Task: estimate the r2SCAN result for In4GaP4As in No. 119.
Answer: bulk modulus 69 GPa

Task: estimate the r2SCAN result for Fe2Ni9Pb in No. 123.
Answer: bulk modulus 188 GPa

Q: What does MACE-MPA-0 (machine-learned potential) give for Ce2CuRh5B2 in I4/mmm?
A: The bulk modulus is 174 GPa.

Q: What does PBEsol give for Hf3Ta2C3N2 in I4/mmm?
A: The bulk modulus is 295 GPa.